[r²SCAN] O6 Pd1 Rh2 Zn1 [Cmmm, no. 65]: spin stiffness D = 549 meV Å², Aex = 3.4 pJ/m
[r²SCAN] Fe3 Ta1 V2 [P4/mmm, no. 123]: spin stiffness D = 1670 meV Å², Aex = 25 pJ/m
[r²SCAN] Ba3 Hf2 La1 O9 [P-3m1, no. 164]: spin stiffness D = 1180 meV Å², Aex = 1.9 pJ/m
[r²SCAN] CaPt2O6 [P-31m]: spin stiffness D = 310 meV Å², Aex = 2.1 pJ/m
[r²SCAN] Co1 Ga2 Mn1 Rh2 Ti2 [P-4m2, no. 115]: spin stiffness D = 1690 meV Å², Aex = 10 pJ/m
[r²SCAN] L12 TiCo3: spin stiffness D = 1150 meV Å², Aex = 28 pJ/m
[r²SCAN] In4 Rh1 Y5 [P4/mmm, no. 123]: spin stiffness D = 1950 meV Å², Aex = 0.68 pJ/m
[r²SCAN] Cl9 K3 Mn2 Na1 [P-3m1, no. 164]: spin stiffness D = 111 meV Å², Aex = 1.1 pJ/m
[r²SCAN] Cs3RbMn2Br9 [P-3m1]: spin stiffness D = 115 meV Å², Aex = 0.77 pJ/m
[r²SCAN] Ga2 Pd1 Rh4 Sc1 [P4/mmm, no. 123]: spin stiffness D = 738 meV Å², Aex = 3.1 pJ/m
[r²SCAN] Nb2Co3Zn [P63/mmc]: spin stiffness D = 578 meV Å², Aex = 18 pJ/m
[r²SCAN] Ga3 Mn1 Sc4 [R-3m, no. 166]: spin stiffness D = 527 meV Å², Aex = 4.0 pJ/m
[r²SCAN] Ga3 Sc5 Y1 [P63/mcm, no. 193]: spin stiffness D = 309 meV Å², Aex = 1.7 pJ/m
[r²SCAN] Ba2 Bi1 Ca1 O6 [R-3, no. 148]: spin stiffness D = 828 meV Å², Aex = 2.1 pJ/m
[r²SCAN] Cr1 Ir1 Ni1 W1 [Pmmm, no. 47]: spin stiffness D = 2030 meV Å², Aex = 16 pJ/m
[r²SCAN] Co12 Mg2 P7 [P-6, no. 174]: spin stiffness D = 430 meV Å², Aex = 3.0 pJ/m
[r²SCAN] K1 Li1 O8 Ru2 [C2/m, no. 12]: spin stiffness D = 154 meV Å², Aex = 0.66 pJ/m
[r²SCAN] Cr3 Ir5 [Amm2, no. 38]: spin stiffness D = 5640 meV Å², Aex = 23 pJ/m
[r²SCAN] K3 O4 Pd2 [Cmcm, no. 63]: spin stiffness D = 107 meV Å², Aex = 0.27 pJ/m
[r²SCAN] As4 Fe5 [I4/m, no. 87]: spin stiffness D = 312 meV Å², Aex = 11 pJ/m
[r²SCAN] Ba2 Hf1 La1 O6 [C2/m, no. 12]: spin stiffness D = 1620 meV Å², Aex = 3.9 pJ/m
[r²SCAN] Ba2 Mg1 Nb1 O6 [Fm-3m, no. 225]: spin stiffness D = 672 meV Å², Aex = 2.0 pJ/m
[r²SCAN] Ga1 Ru5 V4 [P4/mmm, no. 123]: spin stiffness D = 539 meV Å², Aex = 4.0 pJ/m
[r²SCAN] Ca4 F12 Rb3 [Im-3, no. 204]: spin stiffness D = 374 meV Å², Aex = 0.42 pJ/m
[r²SCAN] Al2 Mo3 V3 [R32, no. 155]: spin stiffness D = 586 meV Å², Aex = 2.3 pJ/m
[r²SCAN] Bi1 F6 Ni1 [P312, no. 149]: spin stiffness D = 736 meV Å², Aex = 3.2 pJ/m
[r²SCAN] LaAg2F6 [C2/m]: spin stiffness D = 104 meV Å², Aex = 0.27 pJ/m
[r²SCAN] Ru3 Sc2 Zn1 [R-3m, no. 166]: spin stiffness D = 592 meV Å², Aex = 3.9 pJ/m
[r²SCAN] CsTi3F9 [C2/m]: spin stiffness D = 174 meV Å², Aex = 1.4 pJ/m
[r²SCAN] Ac2 K3 O6 Sr1 [C2/m, no. 12]: spin stiffness D = 269 meV Å², Aex = 0.46 pJ/m
[r²SCAN] As2 Cr1 Cs2 [Ibam, no. 72]: spin stiffness D = 271 meV Å², Aex = 1.2 pJ/m
[r²SCAN] V4Cr3Ir [P4/mmm]: spin stiffness D = 9480 meV Å², Aex = 25 pJ/m